Crystal, System, Functional, Remark, Result
Ru(0001) (clean surface), "surface Ru atom (bonded to 9 Ru, and to Hf of the adsorbate; level with the adsorbate-free surface's top heavy atom) beside reacted HfCp2Me2 (split into C11H13Hf (on Ru) and CH3 (on Ru)), 0.99 nm⁻² coverage", RPBE ΔSCF on r2SCAN+rVV10 geometries, "its lab check passed, but had no case like this; other products may be lower", "core-level Ru 3d5/2 binding energy (from the Fermi level, calibrated to one measured line) 279.53 eV; core-level Ru 3d5/2 binding-energy shift (relative to the substrate's own line) -0.47 eV"
clean RuAl(110), "surface Ru atom (bonded to H, 6 Al and 4 Ru, and to C of the adsorbate; level with the adsorbate-free surface's top heavy atom) beside reacted HfCp(NMe2)3 (split into C11H22HfN3 (on Al and Ru) and H (on Ru)), 1.00 nm⁻² coverage", r2SCAN ΔSCF on r2SCAN+rVV10 geometries, "its lab check passed, but had no case like this; its calibration, in a metal, may not carry over; other products may be lower", "core-level Ru 3d5/2 binding energy (from the Fermi level, calibrated to one measured line) 278.64 eV"